compound, case, theory, remark, internuclear distance of the molybdenum-hydrogen bond [Å], shortest Mo–Mo bond [Å], largest bonded Mo–Mo distance [Å], d(Mo–C_ads) [Å]
clean Mo(110), "surface Mo atom (bonded to H and 10 Mo, and to C of the adsorbate; level with the adsorbate-free surface's top heavy atom; one of 2 alike) beside the adsorbed product of the step C5H5* → C5H4* + H* (earlier: Cp is adsorbed alone), at a coverage of 0.89/nm²", r²SCAN+rVV10, the product may have lower forms, 2.14, 2.61, 3.17, 2.46